W5Si3 (pentatungsten trisilicide) in #140, O at a vacancy of W near W on Si's site, replacing one 8h Si atom / r²SCAN (remark: not checked against measurements; may not be converged with the cell's size) / formation energy relative to that of off-center O on Si's site, at the 8h Si site: -0.50 eV
interstitial H near the interface of SiO2 on Si(001) under 1.5% biaxial compression, 1.4 Å into the amorphous SiO2 from interface 1, bonded to 1 Si at charge +1, bonded to 1 O at charge -1 / HSE (remark: one site in one model; its rebonding leaves an atom further out short of a bond; the H stays a proton, with its electrons on the stack's own atoms) / net spin moment (charge state 0): 1 μB / length of the H atom's shortest bond, to O (charge state 0): 0.961 Å / intrinsic atomic orbital (IAO) charge of the H atom (charge state 0): 0.40 e / largest Hirshfeld spin of one atom, on Si (charge state 0): 0.48 μB
amorphous In-Ga-Zn-O (In:Ga:Zn = 1:2:1), O atom (neighbours Ga at 1.81 Å (which has 4 O), In at 2.01 Å (5 O), Zn at 2.48 Å (5 O)), quenched sample no. 6, free of defects, convolved with a 1 eV broadening function, energies calibrated on the observed peak of ZnO / r²SCAN with a full core hole (remark: such values missed their lab check; a learned potential made the glass) / onset of the O K-edge absorption (where the cross-section reaches 0.25 Mb): 531.22 eV / centroid of the O K-edge absorption (over 528 to 548 eV): 538.29 eV / peak energy of the O K-edge absorption (1st of 3 peaks): 533.0 eV / peak energy of the O K-edge absorption (2nd of 3 peaks): 536.0 eV / peak energy of the O K-edge absorption (3rd of 3 peaks): 547.1 eV
nitrogen interfacial diffusion at the coincidence-lattice interface of Cu(111) against Ti(0001), 4:3 surface unit cells, twist angle 30°, in-plane strain in Ti of -0.6% and -0.6% / GGA-PBEsol (remark: the same calculation in r2SCAN missed its lab check; an idealized interface; the defect probably lies lower away from the interface) / migration barrier of the interstitial N (along [-101]): 0.13 eV / migration barrier of the interstitial N (along [1-21]): 0.13 eV
gaseous YEt2(NH2), name: amidodiethylyttrium / binary-encounter-Bethe (BEB) theory on Hartree-Fock orbitals with an ωB97M-V threshold (remark: not checked against measurements) / electron-impact ionization rate coefficient (Maxwellian electrons, kT = 2 eV): 9.6e-16 m³/s / electron-impact ionization rate coefficient (Maxwellian electrons, kT = 3 eV): 5.9e-15 m³/s / electron-impact ionization rate coefficient (Maxwellian electrons, kT = 5 eV): 3.1e-14 m³/s / electron-impact ionization rate coefficient (Maxwellian electrons, kT = 10 eV): 1.4e-13 m³/s
additional C atom in a-Ta36Si14N50, in one cell, at the most stable site, with nearby atoms Si 1.84, Ta 2.16, Ta 2.19, Ta 2.19, Ta 2.25 Å away / r²SCAN (remark: a most stable site has a host atom moved to another place, and a lower one may have been missed; a learned potential made the glass) / Bader charge of C: -2.09 e / rough partial volume of C: 2.9 Å³ / largest displacement of a host atom (one of N): 3.43 Å
reaction HI* → H* + I* on Rh(111) precovered with 2.5 Me-amd per nm², 1.57 nm² cell, Me-amd: N,N'-dimethylacetamidinate / rev-vdW-DF2 (remark: the saddle is mainly another motion than the bond's breaking) / I-H distance in the transition state (breaking bond): 1.74 Å / magnitude of the transition state's imaginary frequency (rigid slab): 311 cm-1 / net Bader charge on the adsorbate in the transition state: 0.10 e / zero-point correction to the forward barrier: -0.01 eV
ZrS2 (zirconium disulphide) in #164, cleavage along the (10-10) plane, 1T, fracture plane between atomic planes 1.06 Å apart, S termination on both cleaved faces / r²SCAN+rVV10 (remark: on a k-mesh that may miss the band edges) / calculated band gap (at a rigid opening of 0.15 Å): 1.14 eV / calculated band gap (at a rigid opening of 0.3 Å): 1.11 eV / calculated band gap (at a rigid opening of 0.45 Å): 1.10 eV / calculated band gap (at a rigid opening of 0.53 Å): 1.10 eV / calculated band gap (at a rigid opening of 0.6 Å): 1.11 eV / calculated band gap (at a rigid opening of 0.8 Å): 1.14 eV